## tetragonal O2PbSeV [P4/mmm]
SevenNet-l3i5 (machine-learned potential) results
Hill shear modulus: 32.92 GPa
Young's modulus E in the Hill approximation: 85.89 GPa
C11: 190.1 GPa
C12: 163.9 GPa
C13: 42.54 GPa
C33: 43.98 GPa

## Si-XII
PBE results
remark: doubtful
Hill shear modulus: 61.04 GPa
Young's modulus E in the Hill approximation: 146.2 GPa
isotropic Poisson ratio (VRH): 0.197
calculated Vickers hardness (empirical relation): 9.216 GPa
polycrystalline P-wave velocity: 7.948 km s⁻¹
speed of sound (shear waves, polycrystal): 4.881 km s⁻¹
experiment: Si (Fd-3m): shear modulus = 66.2 GPa, longitudinal speed of sound = 9.04 km/s, transverse speed of sound = 5.39 km/s (single crystal); Si (cubic, Fd-3m): Poisson's ratio = 0.28, Knoop hardness = 1150 kgf/mm² (298 K); Si (phase not stated): Young's modulus = 160 GPa (membrane material)

## B2 AlIr
SevenNet-l3i5 (machine-learned potential) results
Hill shear modulus: 42.03 GPa
Young's modulus E in the Hill approximation: 119.0 GPa
C11: 253.1 GPa
C12: 228.9 GPa
C44: 90.15 GPa

## trigonal AgIr3Ni2 [P3m1]
PET-OMat-S (machine-learned potential) results
Hill shear modulus: 86.44 GPa
Young's modulus E in the Hill approximation: 229.8 GPa
C11: 409.8 GPa
C12: 172.5 GPa
C13: 133.5 GPa
C33: 339.5 GPa

## monoclinic ordered Sn0.125Si0.875 [Pm]
PBEsol results
Hill shear modulus: 50.10 GPa
Young's modulus E in the Hill approximation: 125.2 GPa
isotropic Poisson ratio (VRH): 0.250
calculated Vickers hardness (empirical relation): 7.565 GPa
polycrystalline P-wave velocity: 7.033 km s⁻¹
speed of sound (shear waves, polycrystal): 4.061 km s⁻¹

## cubic InN4Ti3 [Pm-3m]
PET-OMat-S (machine-learned potential) results
Hill shear modulus: 121.7 GPa
Young's modulus E in the Hill approximation: 310.6 GPa
C11: 407.6 GPa
C12: 142.8 GPa
C44: 115.1 GPa

## tetragonal ordered Ge0.25Si0.75 [P-4m2]
r2SCAN results
Hill shear modulus: 66.34 GPa
Young's modulus E in the Hill approximation: 160.1 GPa
C11: 187.7 GPa
C12: 28.51 GPa
C13: 56.81 GPa

## hexagonal ordered W0.5Mo0.5N [P6_3/mmc]
PET-OMat-S (machine-learned potential) results
Hill shear modulus: 216.9 GPa
Young's modulus E in the Hill approximation: 544.1 GPa
C11: 635.6 GPa
C12: 243.2 GPa
C13: 206.8 GPa
C33: 739.2 GPa